{"compound": "2H-WTe2", "method": "HSE06@PBE", "calculated E_g (direct) [eV]": 1.439}